Compound; Case; Functional; Remark; Mixing energy relative to isostructural BN and AlN sheets [meV per atom]
AlB₃N₄; sheet; RPBE; doubtful: it includes the strain energy of another functional's geometry; 276.8
Al₃BN₄; sheet; PBE+D3; doubtful: the cell and its end members may not have kept one structure; 193.2
AlBN₂; sheet; PBEsol; doubtful: the cell and its end members may not have kept one structure; 290.1
Al₂BN₃; sheet; PBE+D4; doubtful: the cell and its end members may not have kept one structure; 107.1